DFT results

a-Si3N4 with 4.3 NH2/nm² and 4.3 NH/nm², reaction N-H* + MoCl5 → N-MoCl4* + HCl at a full inhibitor layer of acetylacetone (enol) (bound by Hacac + NH2* → C5H7O2* + NH3; 3.4 per nm²), 1.16 nm² supercell
functional: rev-vdW-DF2//r2SCAN+rVV10
remark: not checked against measurements; from a constrained structure, not a true saddle; its edge-sharing tetrahedra may be unusually reactive; one patch of a glass that a learned potential made; the slab has a lower form
TS energy relative to separated reactants: 4.89 eV
reaction barrier from the adsorbed state: 6.23 eV
increase in TS energy caused by the inhibitor, relative to the uninhibited surface, each at its best site: 5.73 eV

(101) surface of α-cristobalite SiO2 with a single-silanol density of 4.9 nm⁻², etch step (*CH2)(*O)2SiF + HF(g) + NH3(g) → (*CH2)(*O)SiF2 + *OH + NH3(g) (HF breaking the Si-O back bond, with NH3 as the proton's relay; CH2 in place of one of the site's O neighbours), 1.63 nm² surface cell
functional: HSE06-D3(BJ)//r2SCAN+rVV10 with a ωB97M-V cluster correction
remark: r2SCAN+rVV10 missed its lab check on barriers
barrier height relative to the separated reactants: -0.35 eV
Ea,rev (from an intermediate): 0.17 eV

amorphous Al2O3 surface bearing 7.2 OH groups per nm², reaction O-[C3H9Si]* + MoF6 → O-MoF5* + [C3H9Si]F at a full inhibitor layer of (dimethylamino)trimethylsilane (bound by SiMe3(NMe2) + H* → SiC3H9* + C2H7N; 2.7 per nm²), less one molecule per cell,, 1.11 nm² supercell
functional: HSE06-D3(BJ)//r2SCAN+rVV10
remark: not checked against measurements; an unconfirmed saddle; one patch of a glass that a learned potential made; the slab has a lower form
TS energy relative to separated reactants: 0.31 eV
reaction barrier from the adsorbed state: 1.23 eV

hydroxylated m-ZrO2(-111), bridging OH coverage 4.5 nm⁻², reaction [C6H6N]* + Ru(EtCp)2 → EtCp* + [C6H6N]Ru(EtCp)* (Ru(EtCp)2 = bis(ethylcyclopentadienyl)ruthenium) at a full inhibitor layer of aniline (bound by aniline + OH* → C6H6N* + H2O; 2.3 per nm²), 1.33 nm² supercell
functional: rev-vdW-DF2//r2SCAN+rVV10
remark: not checked against measurements; from a constrained structure, not a true saddle
TS energy relative to separated reactants: 1.20 eV
reaction barrier from the adsorbed state: 2.06 eV

bare Cu(111) surface, reaction [C6H6N]* + Hf(OtBu)4 → OtBu* + [C6H6N]Hf(OtBu)3 (Hf(OtBu)4 = tetrakis(tert-butoxo)hafnium) at a full inhibitor layer of aniline (bound by aniline → C6H6N* + ½ H2; 5.4 per nm²), 1.48 nm² supercell
functional: rev-vdW-DF2//r2SCAN+rVV10
remark: not checked against measurements; a surface atom is drawn up, over an unknown barrier; an inhibitor lifts off the surface, over an unknown barrier; an unconfirmed saddle
TS energy relative to separated reactants: 1.53 eV
reaction barrier from the adsorbed state: 2.17 eV

bare Ru(0001) surface, reaction [C6H17N2Si]* + HfCp(OMe)3 → OMe* + [C6H17N2Si]Hf(C5H5)(OMe)2* (HfCp(OMe)3 = (cyclopentadienyl)trimethoxohafnium) at a full inhibitor layer of bis(dimethylamino)dimethylsilane (bound by SiMe2(NMe2)2 → SiC6H17N2* + ½ H2; 1.9 per nm²), 1.57 nm² supercell
functional: r2SCAN+rVV10
remark: not checked against measurements; from a constrained structure, not a true saddle
TS energy relative to separated reactants: 1.83 eV
reaction barrier from the adsorbed state: 2.61 eV

amorphous HfO2 surface bearing 6.7 OH groups per nm², reaction O-H* + HfCp2Me2 → O-Hf(C5H5)Me2* + CpH (HfCp2Me2 = bis(cyclopentadienyl)dimethylhafnium) at a full inhibitor layer of acetic acid (bound by AcOH + OH* → C2H3O2* + H2O; 6.7 per nm²), less one molecule per cell,, 1.19 nm² supercell
functional: r2SCAN+rVV10
remark: not checked against measurements; a surface atom is drawn up, over an unknown barrier; from a constrained structure, not a true saddle; one patch of a glass that a learned potential made
TS energy relative to separated reactants: 1.73 eV
reaction barrier from the adsorbed state: 2.46 eV
increase in TS energy caused by the inhibitor, relative to the uninhibited surface, each at its best site: 1.76 eV

bare W(110), reaction HfCp(NMe2)3 → C11H22HfN3* + H* (by C-H scission; HfCp(NMe2)3 = (cyclopentadienyl)tris(dimethylamido)hafnium) at a full inhibitor layer of ethanethiol (bound by EtSH → C2H5S* + ½ H2; 6.1 per nm²), 1.48 nm² cell
functional: rev-vdW-DF2//r2SCAN+rVV10
remark: not checked against measurements; an unconfirmed saddle
TS energy relative to separated reactants: 2.56 eV
reaction barrier from the adsorbed state: 2.88 eV
increase in TS energy caused by the inhibitor, relative to the uninhibited surface, each at its best site: 5.23 eV

bare Mo(110) surface, reaction Zr(NMe2)4 → Zr(NMe2)3* + NMe2* (Zr(NMe2)4 = tetrakis(dimethylamido)zirconium), 1.12 nm² supercell
functional: r2SCAN+rVV10
remark: this method missed its lab check on barriers; a higher saddle may lie on the way
TS energy relative to separated reactants: -3.42 eV

clean GaN(10-10), with one In atom in the nearest like top site that isn't bonded to the site, reaction NH3(g) → NH2* + H* (dissociative adsorption; NH2 goes to the Ga atom and H to the N atom) at two bonded surface atoms (bare Ga and bare N), 1.32 nm² cell
functional: ωB97M-V//r2SCAN+rVV10
remark: r2SCAN+rVV10 missed its lab check on barriers
transition state energy with respect to the isolated reactants: -0.64 eV
reverse barrier: 2.04 eV

porous low-k organosilicate glass (SiCOH) with two methyl groups per three Si atoms (simulated as Si27C18O45H54), reaction Si-O + NH3 → Si-NH2 + H-O of one molecule with one Si-O bond, minimum over the sampled bonds of this type
functional: rev-vdW-DF2 on r2SCAN+rVV10 geometries
remark: barely checked against measurements; the glass is a bond-switching model; probably about 0.2 eV too low, to judge by coupled cluster on molecules
ETS (vs. free gas + empty glass): 0.87 eV

amorphous Ta2O5 surface bearing 4.7 OH groups per nm², reaction O-H* + MoOF4 → O-MoF4(OH)*, 1.27 nm² supercell
functional: HSE06-D3(BJ)//r2SCAN+rVV10
remark: r2SCAN+rVV10 missed its lab check on barriers; a lower path may exist; a proton moves first, over the path's highest saddle; one patch of a glass that a learned potential made; other bonds change too; the slab has a lower form
transition-state energy (relative to the separated reactants, after a proton's move): -1.33 eV